- TiMoAl6 in C2/m, neutral Mo-on-Al antisite (next to 8 Al, 2 Mo and 2 Ti), 24-atom cell, from the pure elements: DFT (PBEsol) formation energy 1.38 eV
- NbWTe4 in P-6m2, neutral Te vacancy (next to 3 Nb), 24-atom cell, from the pure elements: rev-vdW-DF2 formation energy 2.08 eV
- germanium-I, neutral Ge vacancy, supercell size: 54 atoms, reference: pure elements: PET-OMAD-S (machine-learned potential) formation energy 1.94 eV; vs experiment: Ge (diamond cubic, Fd-3m): vacancy formation energy 2 eV (approximate, charged vacancies, quenching)
- MAX-phase Cr2CGe, neutral H interstitial, supercell size: 32 atoms, reference: pure elements: LAK (remark: doubtful: it includes the strain energy of another functional's geometry) formation energy 1.44 eV